First-principles data

When CsLiFe₂Br₈ (C2/m) is calculated with r2SCAN+U+rVV10, the magnetic ordering temperature in the mean-field approximation is 20 K, the Curie–Weiss temperature is -28 K, the width of the magnon spectrum is 2.5 meV and the maximum spin wave speed c_max is 2.0 km/s.

We ran r2SCAN on CsSb₂O₄(PO₄) (C2/m) and found that its bandgap pressure coefficient α_P is 124 meV/GPa, its calculated slope of E_g versus the natural logarithm of volume is -10.4 eV, its calculated direct-gap volume deformation potential a_V is -10.6 eV and its bulk modulus is 83.8 GPa.

We ran r2SCAN+rVV10 on Ba₂BiSb₂ (P4/mbm) and found that its reflection dip wavelength λ_dip is 440 nm and its reflectance at the dip minimum is 40 %.

We ran r2SCAN on Nb₂WCr (P4/mmm) and found that its absorption cross section per particle volume (C_abs/V) for a small sphere immersed in water, 400 to 700 nm is 11 μm²/μm³ and its absorption cross section per particle volume (C_abs/V) for a small sphere immersed in water, 700 to 1350 nm is 4.3 μm²/μm³.

We ran r2SCAN on MgHfZn₁₁ (C2/m) and found that its interband contribution to ε_2 at 3 eV is 24 and its interband contribution to ε_2 at 5 eV is 4.6.

When RbK₂AgO₂ (Pnnm) is calculated with HSE06, the calculated bandgap energy is 3.01 eV.

We ran r2SCAN on YHfSi (P4/nmm) and found that its mean local plus induced spin moment per Y atom is 0.18 μ_B and its mean local plus induced spin moment per Hf atom is 0.22 μ_B.

When Mg₃InTe₄ (I4̄2m) is calculated with r2SCAN+rVV10, the E_f is -0.77 eV/atom.

We ran r2SCAN on Sr₃Sn₄Bi (I4/mcm) and found that its ρλ along the worst axis is 41.1 ×10⁻¹⁶ Ω m².

We ran r2SCAN on TaV₂Sb (P4₂/mmc) and found that its Ta 5d orbital occupancy per atom is 4.3, its DOS-weighted average of E − E_F over occupied Ta 5d states is -2.38 eV, its V 3d orbital occupancy per atom is 4.0, its DOS-weighted average of E − E_F over occupied V 3d states is -1.36 eV, its Sb 5s orbital occupancy per atom is 1.4 and its DOS-weighted average of E − E_F over occupied Sb 5s states is -10.98 eV.

When NiIn₂TiO₆ (R3) is calculated with r2SCAN+U, the average Bader volume per Ni atom is 9.0 Å³, the average Bader volume per In atom is 11.8 Å³, the average Bader volume per Ti atom is 6.9 Å³ and the average Bader volume per O atom is 12.3 Å³.

We ran r2SCAN on Sc₂Au₂Zn₃ (C2/m) and found that its DOS(E_F) (with SOC) is 0.48 per eV per atom.

We ran r2SCAN on La₃NiIn (C2/m) and found that its ρλ along the worst axis is 34.2 ×10⁻¹⁶ Ω m².

We ran r2SCAN+rVV10 on Cs₃AuTe₂ (R3̄c) and found that its Cs 5p orbital occupancy per atom is 6.0, its barycentre of the filled part of the Cs 5p band referenced to the valence band edge E_v is -8.61 eV, its Au 5d orbital occupancy per atom is 9.8, its barycentre of the filled part of the Au 5d band referenced to the valence band edge E_v is -3.08 eV, its Te 5s orbital occupancy per atom is 1.8 and its barycentre of the filled part of the Te 5s band referenced to the valence band edge E_v is -9.85 eV.

When La2Bi7O14 (P1) is calculated with HSE06, the largest sphere-integrated O moment magnitude is 0.18 μ_B.

When Sc2Ru5SnB2 (P4/mbm) is calculated with r2SCAN, the interband contribution to ε_2 at 3 eV is 19 and the interband contribution to ε_2 at 5 eV is 11.